DFT results

With B3LYP-D4/C-PCM, we obtain for the second transition state in the aqueous cleavage of the Si-O bond of Si(OH)2F-OSi(OH)3 (a cluster model of SiO2) by HF with HCl (3 further explicit waters, etchant at 1 mol/L, its parts already together, associative path; at this point: H transfer) a distance between the central Si and the leaving O of 1.823 Å and a magnitude of the imaginary wavenumber of 471 cm-1. Calculations on the third transition state in the aqueous cleavage of the Si-O bond of SiF3-OSiH3 (a cluster model of SiO2) by water (helped by H3PO4) (3 further explicit waters, etchant at 1 mol/L, associative path; at this point: H transfer) with B3LYP-D4/C-PCM yield a distance between the central Si and the leaving O of 1.824 Å and a magnitude of the imaginary wavenumber of 562 cm-1. Calculations on the second intermediate in the aqueous cleavage of the Si-O bond of Si(OH)3-OB(OH)2 (a cluster model of borosilicate glass) by water (helped by H3PO4) (3 further explicit waters, etchant at 1 mol/L, associative path; at this point: adduct) with B3LYP-D4/C-PCM yield a distance between the central Si and the leaving O of 1.809 Å. Calculations on the first intermediate in the aqueous cleavage of the Si-O bond of Si(OCH3)2(CH2OC(O)(CH2CH2CH3))-OCH3 by acid hydrolysis with H3O⁺ (3 further explicit waters, etchant at 1 mol/L, associative path; at this point: adduct) with B3LYP-D4/C-PCM yield a distance between the central Si and the leaving O of 1.643 Å. Calculations on the 2nd TS for Si-O cleavage with H2PO4⁻(aq) as the etching species and the Si(OSiH3)2F-OSiH3 cluster standing in for SiO2 (3 further explicit waters, etchant at 1 mol/L, associative path; at this point: Si-O breaks and H transfer) with B3LYP-D4/C-PCM yield a distance between the central Si and the leaving O of 1.894 Å and a magnitude of the imaginary wavenumber of 581 cm-1. With ωB97X-D3(BJ), we obtain for the transition state for SiCl3(CH2CH2CH3) + HOSiH2OSiH2OH → SiCl2(CH2CH2CH3)(OSiH2OSiH2OH) + HCl in the gas phase (singlet path; path: proton relay through the neighboring OH; second reactant: a molecular model of a pair of neighbouring silanols; surface modeled: silica) an incipient Si–O bond distance of 1.71 Å, a MBO(Si···O) for the bond being formed of 0.91, an incipient H–Cl bond distance of 1.94 Å, a MBO(H···Cl) for the bond being formed of 0.24, an incipient H–O bond distance of 1.14 Å and a MBO(H···O) for the bond being formed of 0.63. Calculations on the second transition state in the aqueous cleavage of the Si-O bond of Si(OSiH3)(OH)2-OSiH3 (a cluster model of SiO2) by water (helped by acetic acid) (3 further explicit waters, etchant at 1 mol/L, associative path; at this point: H transfer) with B3LYP-D4/C-PCM yield a distance between the central Si and the leaving O of 1.729 Å and a magnitude of the imaginary wavenumber of 675 cm-1. With B3LYP-D4/C-PCM, we obtain for the second intermediate in the aqueous cleavage of the Si-O bond of Si(OH)3-OSn(OH)3 (a cluster model of a silicate of Sn) by F⁻ (3 further explicit waters, etchant at 1 mol/L, associative path; at this point: adduct) a distance between the central Si and the leaving O of 1.828 Å, a length of the new Si-F bond of 1.724 Å and a ∠(new ligand–central atom–leaving group) of 177 deg. With B3LYP-D4/C-PCM, we obtain for the third intermediate in the aqueous cleavage of the Si-O bond of SiF3-OAs(OH)2 (a cluster model of arsenic-doped oxide) by water (3 further explicit waters, in pure water, associative path; at this point: adduct) a distance between the central Si and the leaving O of 1.723 Å. Calculations on the first transition state in the aqueous cleavage of the Si-O bond of SiF3-OGe(OH)3 (a cluster model of SiGe's oxide) by water (helped by H3PO4) (3 further explicit waters, etchant at 1 mol/L, associative path; at this point: Si-O forms) with B3LYP-D4/C-PCM yield a distance between the central Si and the leaving O of 1.606 Å, a magnitude of the imaginary wavenumber of 122 cm-1, a Si···O distance for the bond being formed of 2.286 Å and an angle of the bond being formed to the leaving-group bond of 85 deg. Calculations on the first transition state in the aqueous cleavage of the Si-O bond of Si(OH)3-OSi(OH)3 (a cluster model of SiO2) by HF2⁻ (3 further explicit waters, etchant at 1 mol/L, associative path; at this point: Si-F forms and H transfer) with B3LYP-D4/C-PCM yield a distance between the central Si and the leaving O of 1.628 Å, a magnitude of the imaginary wavenumber of 196 cm-1, a Si···F distance for the bond being formed of 2.202 Å and an angle of the bond being formed to the leaving-group bond of 84 deg. Calculations on the second transition state in the aqueous cleavage of the Si-O bond of Si(CH3)(OH)2-OSiH3 (a cluster model of a low-k organosilicate) by acid hydrolysis with H3O⁺ (3 further explicit waters, etchant at 1 mol/L, associative path; at this point: Si-O breaks and H transfer) with B3LYP-D4/C-PCM yield a distance between the central Si and the leaving O of 2.107 Å and a magnitude of the imaginary wavenumber of 503 cm-1. Calculations on the third intermediate in the aqueous cleavage of the Si-O bond of Si(OSiH3)(OH)2-OSiH3 (a cluster model of SiO2) by water (helped by HF) (3 further explicit waters, etchant at 1 mol/L, associative path; at this point: adduct) with B3LYP-D4/C-PCM yield a distance between the central Si and the leaving O of 1.945 Å. Calculations on the third intermediate in the aqueous cleavage of the Si-O bond of SiF3-OSi(OH)3 (a cluster model of SiO2) by water (3 further explicit waters, in pure water, associative path; at this point: adduct) with B3LYP-D4/C-PCM yield a distance between the central Si and the leaving O of 1.940 Å. Calculations on TS2 for Si–O cleavage in Si(OSiH3)3-OSiH3 (SiO2 cluster model) by HF + H3O⁺ in water (3 further explicit waters, etchant at 1 mol/L, its parts already together, associative path; at this point: H transfer) with B3LYP-D4/C-PCM yield a distance between the central Si and the leaving O of 1.813 Å and a magnitude of the imaginary wavenumber of 475 cm-1. Calculations on the second transition state in the aqueous cleavage of the Si-O bond of SiF2-O in the ring SiF2O(SiH2O) (a cluster model of strained SiO2) by F⁻ (3 further explicit waters, etchant at 1 mol/L, associative path; at this point: Si-O breaks) with B3LYP-D4/C-PCM yield a distance between the central Si and the leaving O of 2.357 Å and a magnitude of the imaginary wavenumber of 195 cm-1.